Simulation summary

Calculations on the second transition state for Ga–N bond cleavage in GaCl₂(H₂O)-NH₂ (GaN cluster model) by HF in aqueous solution (3 further explicit waters, etchant at 1 mol/L, a path on which the metal first binds the new group; at this point: Ga-N breaks and H transfer) with B3LYP-D4/C-PCM yield a Ga(central)–N(leaving) bond length of 2.847 Å and a magnitude of the imaginary wavenumber of 184 cm⁻¹.